* amorphous Ga-Zn mixed oxide with a molar Ga-to-Zn ratio of 1:5, O vacancy holding one H (charge 0; as H on metal; the missing O was bonded to 2 Ga and 1 Zn; nearest metals Ga at 1.9 Å, Ga at 2.1 Å, Zn at 2.5 Å, Zn at 2.8 Å and Zn at 2.8 Å): LAK on r2SCAN geometries (remark: not checked against measurements; a learned potential made the glass; it may ionize in a larger cell; this form is never the stable one in HSE06) rms EPR linewidth ΔB_rms (whole pattern, In, Ga and H hyperfine structure) 0.5 mT, root-mean-square width of the entire electron spin resonance spectrum arising from indium, gallium and hydrogen hyperfine interactions (neglecting the nucleus that broadens it most) 0.4 mT, participation ratio (PR) of the spin density as a fraction of a roughly 150-atom cell 0.052
* low-density amorphous InGaZnO4 (5.53 g/cm³), O vacancy with one H 2.4 Å away (charge 0; as H on metal; the missing O was bonded to 2 In and 1 Zn; the metals nearest to the vacant site are In at 1.9 Å, In at 2.3 Å, Zn at 2.4 Å, In at 3.2 Å and Zn at 3.3 Å): r2SCAN (remark: not checked against measurements; a learned potential made the glass; this form is never the stable one in HSE06) rms EPR linewidth ΔB_rms (whole pattern, In, Ga and H hyperfine structure) 483.6 mT, root-mean-square width of the entire electron spin resonance spectrum arising from indium, gallium and hydrogen hyperfine interactions (neglecting the nucleus that broadens it most) 22.8 mT, participation ratio (PR) of the spin density as a fraction of a roughly 170-atom cell 0.029